When Ti solute in Ta$_2$N in #162 (Δμ$_i$ ≤ 0 and vacancy E$_f$ ≥ 0 as the only bounds on the rich limits, no limits from other compounds) is calculated with PBEsol on r2SCAN geometries (remark: the same calculation in r2SCAN missed its lab check), the equilibrium activation energy of diffusion by Ta vacancies, from its most stable site (Ta-rich) is 6.33 eV and the equilibrium activation energy of diffusion by Ta vacancies, from its most stable site (N-rich) is 4.74 eV.
We ran DFT-r2SCAN on Ag solute in TaN in #187 (Δμ$_i$ ≤ 0 and vacancy E$_f$ ≥ 0 as the only bounds on the rich limits, no limits from other compounds) (remark: this method missed its lab check) and found that its equilibrium activation energy of diffusion by Ta vacancies, from its most stable site (Ta-rich) is 6.12 eV and its equilibrium activation energy of diffusion by Ta vacancies, from its most stable site (N-rich) is 3.46 eV.